DFT results

## MgScRhPd, (110) film, about 11 Å thick, with Cd for the outermost Mg
HSE06 hybrid DFT results
work function: 4.03 eV

## (001)-oriented NbCoSi surface (P4/nmm, no. 129), 6.2 Å thick
r2SCAN+rVV10 results
density of states within about 0.2 eV of the Fermi level: 0.621 states/eV per atom

## Nb4O5 (P42/nmc, no. 137), substitutional C impurity at the O site (C_O) (site 2 of 2), 1 out of 20
r2SCAN meta-GGA results
density of states within about 0.4 eV of the Fermi level: 0.361 states/eV per atom

## ZrVS4 (Pc, no. 7)
HSE03 results
largest spin moment on one atom: 1.462 μB